Calculated properties

## Ir(111) with one in four surface atoms substituted by Mn
PBEsol results
remark: the added element's arrangement is assumed
d-band center position of Ir in the first atomic layer, with EF as zero: -2.11 eV
d-band center position of Mn in the first atomic layer, with EF as zero: -0.63 eV